Calculated properties

r2SCAN+rVV10 run on CsCu2Cl3 [Cmcm] finished: cesium 5p occupation number per atom = 6.0, centre of gravity of the occupied Cs 5p states with respect to the top of the valence band = -8.29 eV, copper 3d occupation number per atom = 9.9, centre of gravity of the occupied Cu 3d states with respect to the top of the valence band = -0.94 eV, chlorine 3p occupation number per atom = 5.6, centre of gravity of the occupied Cl 3p states with respect to the top of the valence band = -4.28 eV